DFT results

Task: estimate the r²SCAN+U+rVV10 result for CrTaO$_5$ (space group P4/n, No. 85).
Answer: volume 12.6 Å³/atom

Task: estimate the r²SCAN result for CaNi4In6 (space group I-42m).
Answer: volume 19.2 Å³/atom